CsNbF6 in #225
functional: HSE06
calculated band gap: 7.92 eV